Computed values

r²SCAN+rVV10 gives Cu₃AuO₈ (space group #38) a D(E) averaged from about 0.4 eV below to about 0.4 eV above EF of 0.491 states/eV per atom.

DFT (PBE) gives TiTe₂ (space group #227) a D(E) averaged from about 0.4 eV below to about 0.4 eV above EF of 0.477 states/eV per atom.

vdW-DF-cx gives AlB₅P₆ (space group #38) a D(E) averaged from about 0.4 eV below to about 0.4 eV above EF of 0.062 states/eV per atom.

rev-vdW-DF2 predicts that ReMoTe₄ (space group #12) has a D(E) averaged from about 0.4 eV below to about 0.4 eV above EF of 0.394 states/eV per atom.

GFN1-xTB (tight binding) predicts that Si₆Ge₅Sn (space group #156) (uniaxially strained by +1% along [0001]) has a D(E) averaged from about 0.4 eV below to about 0.4 eV above EF of 0.101 states/eV per atom.

DFT (LDA) gives Nb₂Hf₃Se₈Te₂ (space group #156) a D(E) averaged from about 0.4 eV below to about 0.4 eV above EF of 0.424 states/eV per atom.

DFT (PBE) gives PbRuO4 (space group P-421m) (-2% biaxial strain in the (100) plane) (remark: doubtful: the average over energy may be far from the value at the Fermi level itself, and can even change the other way) a D(E) averaged from about 0.4 eV below to about 0.4 eV above EF of 0.425 states/eV per atom.

DFT (PBEsol) predicts that cinnabar-phase HgSe (space group #152) has a D(E) averaged from about 0.4 eV below to about 0.4 eV above EF of 0.387 states/eV per atom.

revTPSS gives TiTaMoAl9 (space group Fmm2) a D(E) averaged from about 0.4 eV below to about 0.4 eV above EF of 0.243 states/eV per atom.

DFT (PBEsol) predicts that SnTeO5 (space group Amm2) (remark: doubtful) has a D(E) averaged from about 0.4 eV below to about 0.4 eV above EF of 0.132 states/eV per atom.

DFT (PBEsol) gives CrZrN₂ (space group #174) (with the lattice vectors of ZrWN₂) a D(E) averaged from about 0.4 eV below to about 0.4 eV above EF of 0.503 states/eV per atom, a spin polarisation near the Fermi level of 22.05 % and a maximum spin magnetic moment on a single atom of 1.583 μB.

WC predicts that NbTa₅C₆ (space group #164) has a D(E) averaged from about 0.4 eV below to about 0.4 eV above EF of 0.329 states/eV per atom.

DFT (PBE) gives V₂ZrH₄ (space group #88) a D(E) averaged from about 0.4 eV below to about 0.4 eV above EF of 0.513 states/eV per atom.

r²SCAN+SOC gives IrTi₅Hf₂Si₈ (space group #6) (+2.4% biaxial strain parallel to (010)) a D(E) averaged from about 0.4 eV below to about 0.4 eV above EF of 0.466 states/eV per atom.

DFT (PBEsol) gives Ruddlesden–Popper V₂Sr₃O₇ a D(E) averaged from about 0.4 eV below to about 0.4 eV above EF of 0.302 states/eV per atom.

DFT (PBE) gives hexagonal Laves phase Fe₂Nb (moments aligned ferromagnetically) a D(E) averaged from about 0.4 eV below to about 0.4 eV above EF of 1.365 states/eV per atom, a spin polarisation near the Fermi level of -5.49 % and a maximum spin magnetic moment on a single atom of 1.399 μB.

DFT (PBE) predicts that TaCrC₂ (space group #166) (alternating spin-up and spin-down (101̄1) planes) has a D(E) averaged from about 0.4 eV below to about 0.4 eV above EF of 0.287 states/eV per atom, a maximum spin magnetic moment on a single atom of 2.251 μB and an energy difference ΔE relative to the ferromagnetically initialised solution of -20.22 meV per Cr atom.

DFT (r2SCAN) gives AlGaNAs (space group P1) (Cm order with 67% unlike pairs) a D(E) averaged from about 0.4 eV below to about 0.4 eV above EF of 0.101 states/eV per atom.

PW91 predicts that NbSi₃C₂Ge₂ (space group #156) (at p = 2 GPa) has a D(E) averaged from about 0.4 eV below to about 0.4 eV above EF of 0.376 states/eV per atom.

DFT (PBEsol) predicts that Hf₃Si₄C₃Ge₄ (space group #160) has a D(E) averaged from about 0.4 eV below to about 0.4 eV above EF of 0.412 states/eV per atom.

DFT (PBE) gives NbTaTi₂O₈ (space group #6) (+2.4% biaxial strain parallel to (100)) (remark: doubtful) a D(E) averaged from about 0.4 eV below to about 0.4 eV above EF of 0.511 states/eV per atom.

DFT (LDA) gives Cu₇Mo₆ (space group #166) (+3% biaxial strain parallel to (0001)) a D(E) averaged from about 0.4 eV below to about 0.4 eV above EF of 0.806 states/eV per atom, a strain-induced change in total energy of 29.65 meV/atom and a mean biaxial stress (tension positive) of 11.78 GPa.

DFT (PBEsol) gives PdPt₃Si₄ (space group #26) (uniaxially strained by -1.5% along [100]) a D(E) averaged from about 0.4 eV below to about 0.4 eV above EF of 0.255 states/eV per atom, a strain-induced change in total energy of 1.512 meV/atom and a σ (uniaxial, tension positive) of -2.207 GPa.

AM05 gives Ni6GeSi5 (space group Pmm2) a D(E) averaged from about 0.4 eV below to about 0.4 eV above EF of 0.284 states/eV per atom.

DFT (PBEsol) gives WS₃ (space group #191) (remark: doubtful) a D(E) averaged from about 0.4 eV below to about 0.4 eV above EF of 0.541 states/eV per atom.

DFT (PBEsol) gives Mg2ScV (space group Pmmm) (spins ferromagnetic) a D(E) averaged from about 0.4 eV below to about 0.4 eV above EF of 0.975 states/eV per atom, a spin polarisation near the Fermi level of 3.61 % and a maximum spin magnetic moment on a single atom of 2.267 μB.

DFT (r2SCAN) gives Ti₅TlS₈ (space group #12) (+2.4% (001) biaxial strain, out-of-plane dimension fixed) (remark: doubtful: the average over energy may be far from the value at the Fermi level itself, and can even change the other way) a D(E) averaged from about 0.4 eV below to about 0.4 eV above EF of 0.655 states/eV per atom.

vdW-DF2 predicts that TiRu3O8 (space group P2/m) has a D(E) averaged from about 0.4 eV below to about 0.4 eV above EF of 0.570 states/eV per atom.

DFT (PBEsol) gives V₆CN₅ (space group #10) (+1% biaxial strain parallel to (001)) a D(E) averaged from about 0.4 eV below to about 0.4 eV above EF of 0.776 states/eV per atom, a strain-induced change in total energy of 3.220 meV/atom and a mean biaxial stress (tension positive) of 5.765 GPa.

LAK predicts that TiWO₄ (space group #31) (at p = 4 GPa) has a D(E) averaged from about 0.4 eV below to about 0.4 eV above EF of 0.415 states/eV per atom.

DFT (LDA) gives Pb₂Si₆C₇Ge (space group #156) (-3.6% biaxial strain parallel to (0001)) a D(E) averaged from about 0.4 eV below to about 0.4 eV above EF of 0.141 states/eV per atom, a strain-induced change in total energy of 41.74 meV/atom and a mean biaxial stress (tension positive) of -13.75 GPa.

optB88-vdW gives Pt₃SnSSe₇ (space group #6) a D(E) averaged from about 0.4 eV below to about 0.4 eV above EF of 0.211 states/eV per atom.